DFT results

Task: estimate the r2SCAN+rVV10 with HSE06 band edges result for magnesium diboride (10-11) (P6/mmm) on SrBi2O4(100) (C2/m) (remark: this method failed a lab check: a barrier's change between two metals on one substrate).
Answer: n-type SBH 0.33 eV and p-type SBH 3.20 eV

Task: estimate the r2SCAN with hybrid band edges result for a Si0.6Al0.4O1.54N0.17/gallium nitride stack (remark: a learned potential made the glass; this method failed a lab check: barrier for electrons).
Answer: conduction band offset ΔEc (positive if lower in GaN) 3.928 eV

Q: What does r2SCAN with HSE06 band edges give for AlGaAs2(110) with a NbNi3 overlayer (remark: this method failed its lab check)?
A: The n-type SBH is 0.90 eV and the p-type SBH is 0.84 eV.

Task: estimate the r2SCAN with HSE06 band edges result for O-terminated diamond(111) with a niobium-tin overlayer (remark: this method failed its lab check).
Answer: n-type SBH 4.00 eV and p-type SBH 1.30 eV

Task: estimate the r2SCAN with HSE06 band edges result for Ti5Sn3 on Ge(001) (remark: this method failed its lab check).
Answer: n-type SBH 0.52 eV and p-type SBH 0.13 eV

Q: What does r2SCAN with HSE06 band edges give for CoAl on AlN(000-1) (remark: this method failed its lab check)?
A: The n-type SBH is 1.68 eV and the p-type SBH is 3.92 eV.

Q: What does r2SCAN+rVV10 with HSE06 band edges give for gold(111) (Fm-3m) on magnesium ditelluride (100) (Pa-3) (remark: this method failed a lab check: a barrier's change between two metals on one substrate)?
A: The n-type SBH is 1.02 eV and the p-type SBH is 0.72 eV.

Task: estimate the r2SCAN with hybrid band edges result for a P0.9Hf0.1O2.45/4H-SiC stack (remark: a learned potential made the glass; this method failed a lab check: barrier for electrons).
Answer: conduction band offset ΔEc (positive if lower in 4H-SiC) 4.723 eV

Task: estimate the r2SCAN+rVV10 with HSE06 band edges result for 1L-SnO supported on arsenic(0001) (remark: this method failed a lab check: a barrier's change between two contacts, against spectra).
Answer: n-type SBH 2.018 eV and p-type SBH 1.971 eV

Task: estimate the r2SCAN+rVV10 with HSE06 band edges result for I4/mmm La2BiO2(103) on R-3m CaGa2As2(10-14) (remark: this method failed a lab check: a barrier's change between two metals on one substrate).
Answer: n-type SBH 0.92 eV and p-type SBH -0.52 eV

Task: estimate the r2SCAN with HSE06 band edges result for CuAl on AlGaN2(0001) (remark: this method failed its lab check).
Answer: n-type SBH 1.06 eV and p-type SBH 3.12 eV

Q: What does r2SCAN with HSE06 band edges give for AlGaN2(000-1) with a titanium monosilicide overlayer (remark: this method failed its lab check)?
A: The n-type SBH is 1.40 eV and the p-type SBH is 2.79 eV.

Task: estimate the r2SCAN+rVV10 with HSE06 band edges result for 1L-GaSe supported on platinum ditelluride (remark: this method failed a lab check: a barrier's change between two contacts, against spectra).
Answer: n-type SBH 0.998 eV and p-type SBH 1.99 eV

Q: What does r2SCAN with HSE06 band edges give for Ni2In3 on β-Ga2O3(100) (remark: this method failed its lab check)?
A: The n-type SBH is 0.34 eV and the p-type SBH is 3.85 eV.

Task: estimate the r2SCAN+rVV10 with HSE06 band edges result for silver(111) bonded to yttrium oxyfluoride (0001).
Answer: n-type SBH 3.14 eV

Q: What does r2SCAN+rVV10 with HSE06 band edges give for Ru2B3(10-12) (P63/mmc) on barium tungstate (101) (I41/a) (remark: this method failed a lab check: a barrier's change between two metals on one substrate)?
A: The n-type SBH is 2.21 eV and the p-type SBH is 4.01 eV.